DFT results

PtCu3 (Pm-3m) (+3% uniaxial strain along [110]) was studied in r2SCAN meta-GGA, where its volume equals 12.6 Å3/atom.